First-principles data

| Compound | Space group | Functional | Electronic DOS in a window of about ±0.2 eV centered on the Fermi energy [states/eV per atom] |
|---|---|---|---|
| PtAl₅ | P3̄m1 | rSCAN | 0.348 |